Simulation summary

Ag2GaGeSe4 in I-4 | r2SCAN+rVV10 | worst-axis resistivity scaling figure of merit ρ_0 × λ: 73.5 ×10⁻¹⁶ Ω m²
CrFe2Ir9 in P4/mmm | DFT-r2SCAN | worst-axis resistivity scaling figure of merit ρ_0 × λ: 18.4 ×10⁻¹⁶ Ω m²
Al1 Fe4 Ge1 in C2/m | DFT-r2SCAN | worst-axis resistivity scaling figure of merit ρ_0 × λ: 12.7 ×10⁻¹⁶ Ω m² | charge-current spin polarization P_j: 44 %
Ca1 Mg4 Pd15 in P4/mmm | DFT-r2SCAN | worst-axis resistivity scaling figure of merit ρ_0 × λ: 13.3 ×10⁻¹⁶ Ω m²
ScZr3 in P63/mmc | DFT-r2SCAN | worst-axis resistivity scaling figure of merit ρ_0 × λ: 21.1 ×10⁻¹⁶ Ω m²
C2 Hf3 O1 in C2/m | DFT-r2SCAN | worst-axis resistivity scaling figure of merit ρ_0 × λ: 20.7 ×10⁻¹⁶ Ω m²
Ag1 Ca2 Ga3 in Cm | DFT-r2SCAN | worst-axis resistivity scaling figure of merit ρ_0 × λ: 26.4 ×10⁻¹⁶ Ω m²
Mg2 Rh1 Sr1 Zn1 in P4/mmm | DFT-r2SCAN | worst-axis resistivity scaling figure of merit ρ_0 × λ: 18.6 ×10⁻¹⁶ Ω m²
Mn1 Rh1 Zn6 in P-6m2 | DFT-r2SCAN | worst-axis resistivity scaling figure of merit ρ_0 × λ: 18.1 ×10⁻¹⁶ Ω m² | charge-current spin polarization P_j: 70 %
Au1 Ba2 Ga4 Pd3 in P-4m2 | DFT-r2SCAN | worst-axis resistivity scaling figure of merit ρ_0 × λ: 36.1 ×10⁻¹⁶ Ω m²
SrCaBi2 in P4/mmm | r2SCAN+rVV10 | worst-axis resistivity scaling figure of merit ρ_0 × λ: 129 ×10⁻¹⁶ Ω m²
Au1 Co2 Sn4 in R-3m | DFT-r2SCAN | worst-axis resistivity scaling figure of merit ρ_0 × λ: 31.1 ×10⁻¹⁶ Ω m²
Cu1 S4 Ta1 Ti1 in Imma | DFT-r2SCAN | worst-axis resistivity scaling figure of merit ρ_0 × λ: 44.2 ×10⁻¹⁶ Ω m²
Cu1 In1 Sr1 in C2/m | DFT-r2SCAN | worst-axis resistivity scaling figure of merit ρ_0 × λ: 30.2 ×10⁻¹⁶ Ω m²
MgPdAu in Cm | DFT-r2SCAN | worst-axis resistivity scaling figure of merit ρ_0 × λ: 22.3 ×10⁻¹⁶ Ω m²
Hf1 Nb2 Ta4 in Ama2 | DFT-r2SCAN | worst-axis resistivity scaling figure of merit ρ_0 × λ: 29.8 ×10⁻¹⁶ Ω m²
Ga1 Ir5 Mg2 Si2 in P4/mbm | DFT-r2SCAN | worst-axis resistivity scaling figure of merit ρ_0 × λ: 39.8 ×10⁻¹⁶ Ω m²
Co4 Hf1 Si2 in P4_2/mnm | DFT-r2SCAN | worst-axis resistivity scaling figure of merit ρ_0 × λ: 15.2 ×10⁻¹⁶ Ω m² | charge-current spin polarization P_j: 59 %
Ag1 Au2 Ba1 Zn2 in P-3m1 | DFT-r2SCAN | worst-axis resistivity scaling figure of merit ρ_0 × λ: 52.6 ×10⁻¹⁶ Ω m²
Er1 Ru1 Si1 in Pnma | DFT-r2SCAN | worst-axis resistivity scaling figure of merit ρ_0 × λ: 29.3 ×10⁻¹⁶ Ω m²
Ti3TaCo4 in R-3m | DFT-r2SCAN | worst-axis resistivity scaling figure of merit ρ_0 × λ: 12.5 ×10⁻¹⁶ Ω m² | charge-current spin polarization P_j: 37 %
Ni1 Sc1 in Cmcm | DFT-r2SCAN | worst-axis resistivity scaling figure of merit ρ_0 × λ: 23.8 ×10⁻¹⁶ Ω m²
Au1 C1 Sc2 in P6_3/mmc | DFT-r2SCAN | worst-axis resistivity scaling figure of merit ρ_0 × λ: 70.7 ×10⁻¹⁶ Ω m²
Ba1 La1 Mn1 S4 in Cmcm | DFT-r2SCAN | worst-axis resistivity scaling figure of merit ρ_0 × λ: 259 ×10⁻¹⁶ Ω m² | charge-current spin polarization P_j: 100 %